{"compound": "trigonal ordered AlSe0.75S0.25", "space_group": "P3m1", "system": "Pb_Al (site 2 of 4), doped at 1 in 16, biaxially strained by +3% in the (0001) plane", "method": "PBEsol+D3(BJ)", "remark": "doubtful: it includes the strain energy of another functional's geometry", "energy of substitution [eV]": 1.66}
{"compound": "orthorhombic Ga6AsSb5", "space_group": "Pmm2", "system": "In_Ga (site 1 of 4), 1 in every 12 substituted", "method": "PET-OMat-S (machine-learned potential)", "energy of substitution [eV]": 0.19}
{"compound": "AlGa3P4", "space_group": "P-43m", "system": "Cd substituting for Al, 1 in 4", "method": "DFT-PBEsol", "remark": "doubtful", "energy of substitution [eV]": 1.85}
{"compound": "orthorhombic Ni3CoSi8", "space_group": "Cmmm", "system": "Li_Ni (site 1 of 2), 1 in every 6 substituted", "method": "SevenNet-l3i5 (machine-learned potential)", "energy of substitution [eV]": 1.94}
{"compound": "monoclinic PtSnSe4", "space_group": "P2/m", "system": "Zr_Sn, 1 in every 4 substituted", "method": "r²SCAN+D3(BJ)", "energy of substitution [eV]": -2.54}
{"compound": "cubic diamond (carbon)", "system": "P_C, 1 in every 32 substituted", "method": "WC", "remark": "doubtful: it includes the strain energy of another functional's geometry", "energy of substitution [eV]": 6.09}
{"compound": "trigonal ordered W0.5Mo0.5S0.75Se1.25", "space_group": "P3m1", "system": "Bi_W (next to 6 Se), 1 in every 6 substituted", "method": "r²SCAN+rVV10", "remark": "doubtful: it includes the strain energy of another functional's geometry", "energy of substitution [eV]": 5.42}
{"compound": "trigonal MoZrN2", "space_group": "P3m1", "system": "Ti_Zr, 1 in every 9 substituted", "method": "DFT-PBEsol", "energy of substitution [eV]": -0.21}